Calculated properties

Crystal	Symmetry	Functional	Remark	Energy of formation [eV per atom]	observed
Pd3Pt3NiSn	Amm2	SOGGA	-	-0.2	-
NaRhSe₂	No. 160	PET-OMat-S (machine-learned potential)	-	-0.7	-
ordered K₁.₇₅Rb₀.₂₅PdSSe	No. 1	mBEEF	doubtful: it includes the strain energy of another functional's geometry	-1.1	-
BaAuGe	No. 187	BEEF-vdW	doubtful: it includes the strain energy of another functional's geometry	-0.6	-
Fe3Co8NiPd	Cm	r2SCAN meta-GGA	doubtful: it includes the strain energy of another functional's geometry	0.0	-
Zn₈N₄HF₃	No. 21	PET-MAD-S 1.6 (machine-learned potential)	-	-0.7	-
SrMgC₄	No. 12	DFT (PBEsol)	-	0.3	-
Ta₂NiAl₃	No. 194	r2SCAN meta-GGA	-	-0.5	-
Ni₂Cu₃Al₂In₃	No. 8	DFT (PBEsol)	-	-0.2	-
CoSnPb	No. 127	HSE06 hybrid DFT	doubtful: it includes the strain energy of another functional's geometry	0.4	-
MnFe5Pt2Ni8	P1	HSE06 hybrid DFT	doubtful: it includes the strain energy of another functional's geometry	-0.2	-
Rb₂CaZn₂Se₃S	No. 8	r2SCAN meta-GGA	-	-1.4	-
YI₃ (yttrium iodide)	No. 148	MACE-MPA-0+D3(BJ) (machine-learned potential)	-	-1.8	formation enthalpy = -599.3 kJ/mol, or -1.553 eV/atom (298 K)
RhPCl2	P3m1	PET-OMat-S+D3(BJ) (machine-learned potential)	-	-0.9	-
NiSbAs	No. 31	WC	doubtful: it includes the strain energy of another functional's geometry	-0.3	-
La₄Pd₃PtP₂As₂O₄	No. 42	MS-B86bl	doubtful: it includes the strain energy of another functional's geometry	-1.9	-
ordered TiMoSe₃.₅Te₀.₅	No. 6	r²SCAN+rVV10	-	-0.8	-
BaPbTa₁₅O₃₂	No. 146	DFT (PBEsol)	-	-2.7	-
Pb₆SnSe₂Te₅	No. 107	DFT (PBEsol)	-	-0.4	-
Ta₄RhCo	No. 124	r2SCAN meta-GGA	-	-0.3	-
Nb₂Te	No. 129	PET-OMat-S (machine-learned potential)	doubtful: it includes the strain energy of another functional's geometry	-0.3	-
ordered Si₀.₅Ge₀.₅S₂	No. 4	PET-MAD-S 1.6+D3(BJ) (machine-learned potential)	-	-0.7	-
ordered In₂.₅Al₀.₅N₂P	No. 156	DFT (PBEsol)	-	-0.1	-
Sr₂Ga₃	No. 63	HSE06 hybrid DFT	doubtful: it includes the strain energy of another functional's geometry	-0.5	-